Calculated properties

We ran PBEsol+U+V on CaNiO2 (space group Fd-3m) (element: Ni) and found that its mean U by linear response is 7.39 eV, its mean V to the ligands by linear response is 0.76 eV and its d share of the valence-band top by PBEsol+U+V is 10 %.

We ran PBEsol+U+V on trigonal CoMn$_{2}$F$_{6}$ (space group P-31m) (element: Mn) and found that its mean U by linear response is 5.47 eV, its mean V to the ligands by linear response is 0.87 eV and its d share of the valence-band top by PBEsol+U+V is 51 %.

When tetragonal chromium antimonate (space group I4$_{1}$md) (element: Cr) is calculated with PBEsol+U+V, the mean U by linear response is 6.70 eV, the mean V to the ligands by linear response is 1.19 eV and the d share of the valence-band top by PBEsol+U+V is 13 %.

We ran PBEsol+U+V on CrAsO4 (space group I41md) (element: Cr) and found that its mean U by linear response is 6.73 eV, its mean V to the ligands by linear response is 1.17 eV and its d share of the valence-band top by PBEsol+U+V is 13 %.

We ran PBEsol+U+V on tetragonal Rb$_{2}$NiPdF$_{6}$ (space group P4/mmm) (element: Pd) and found that its mean U by linear response is 6.15 eV, its mean V to the ligands by linear response is 1.43 eV and its d share of the valence-band top by PBEsol+U+V is 38 %.

When orthorhombic NiPt$_{3}$O$_{6}$ (space group Cmmm) (element: Ni) is calculated with PBEsol+U+V, the mean U by linear response is 7.66 eV, the mean V to the ligands by linear response is 0.65 eV and the d share of the valence-band top by PBEsol+U+V is 74 %.

We ran PBEsol+U+V on LiNi2O4 (space group R-3m) (element: Ni) and found that its mean U by linear response is 9.53 eV, its mean V to the ligands by linear response is 1.27 eV and its d share of the valence-band top by PBEsol+U+V is 15 %.

We ran PBEsol+U+V on LiMnO2 (space group Pmmn) (element: Mn) and found that its mean U by linear response is 6.46 eV, its mean V to the ligands by linear response is 0.89 eV and its d share of the valence-band top by PBEsol+U+V is 21 %.

We ran PBEsol+U+V on orthorhombic copper iron selenide (space group Fmm2) (element: Fe) and found that its mean U by linear response is 6.09 eV, its mean V to the ligands by linear response is 0.57 eV and its d share of the valence-band top by PBEsol+U+V is 35 %.

When orthorhombic AgCo$_{2}$GaSe$_{4}$ (space group Pmn2$_{1}$) (element: Co) is calculated with PBEsol+U+V, the mean U by linear response is 6.47 eV, the mean V to the ligands by linear response is 0.52 eV and the d share of the valence-band top by PBEsol+U+V is 27 %.

When spinel Li$_{2}$MnCl$_{4}$ (element: Mn) is calculated with PBEsol+U+V, the mean U by linear response is 4.90 eV, the mean V to the ligands by linear response is 0.12 eV and the d share of the valence-band top by PBEsol+U+V is 10 %.

We ran PBEsol+U+V on rhombohedral LiMn$_{2}$Cr$_{3}$O$_{8}$ (space group R3m) (element: Mn) and found that its mean U by linear response is 7.04 eV, its mean V to the ligands by linear response is 1.05 eV and its d share of the valence-band top by PBEsol+U+V is 26 %.